Simulation summary

LDA gives a Ba dopant on a La site (Ba_La) in magnesium lanthanum tantalum oxide (Mg2LaTaO6) [R-3] (sublattice concentration 1/4) (remark: doubtful: it includes the strain energy of another functional's geometry) a substitution energy of 4.41 eV.

LDA predicts that a (110) film of titanium tantalum silicide (TiTaSi4) (≈8-Å-thick layer, indices in the ordered crystal's lattice basis) has a calculated VBM–CBM gap of 0.00 eV.